Simulation summary

The (0001) surface plane of PtMg3 [P6_3/mmc] (terminated by Mg over MgPt) was studied in r²SCAN, where its surface energy γ equals 0.9 J/m^2.
A randomly mixed alloy of Cu2ZnSi0.625Ge0.375S4 [Pmn2_1] was studied in r²SCAN, where its average volume per atom equals 18 A^3/atom.